First-principles data

When W (single atom) / free-standing pristine 1L 1H-MoSe2 is calculated with HSE06+rVV10 on r²SCAN+rVV10 geometries (remark: not checked against measurements; the top is a crossing of two electronic states; assumes that the spin changes freely; a lower state that displaces an atom of the sheet isn't counted), the barrier to pass through the sheet from its deepest site is 1.69 eV. When one Nb atom on free-standing graphene with a four-atom vacancy (one C plus its three nearest neighbours removed) whose 6 rim atoms each carry one H is calculated with rev-vdW-DF2 on r²SCAN+rVV10 geometries (remark: not checked against measurements; leaving the opening costs more; a lower state that displaces an atom of the sheet isn't counted), the barrier to pass through the sheet from its deepest site is 0.28 eV. We ran RPBE on r²SCAN+rVV10 geometries on one Mg atom on free-standing monolayer InSe with one Se vacancy in the upper face (remark: not checked against measurements; leaving the opening costs more; a lower state that displaces an atom of the sheet isn't counted) and found that its barrier to pass through the sheet from its deepest site is 1.08 eV. We ran r²SCAN+rVV10 on one Ni atom on a perfect GaSe monolayer without a substrate (remark: not checked against measurements) and found that its barrier to pass through the sheet from its deepest site is 1.51 eV.